compound & system & functional & remark & result \\
\hline
surface reaction CHCCHCCO_ads → CHCCHC_ads + CO_ads over Rh(100) & - & optB88-vdW//rev-vdW-DF2 & the same calculation in rev-vdW-DF2 missed its lab check & energy barrier for the surface reaction from the adsorbed initial state 0.62 eV; ETS relative to the gas-phase reactant -4.98 eV \\
decomposition of surface-bound MoO2I2 to surface-bound MoO2I and I on Mo(321) with 12.6 coadsorbed NH per nm² & 1.11 nm² cell & rev-vdW-DF2 & this method missed its lab check on clean surfaces' barriers; it may split as it lands & energy barrier for the surface reaction from the adsorbed initial state 0.44 eV \\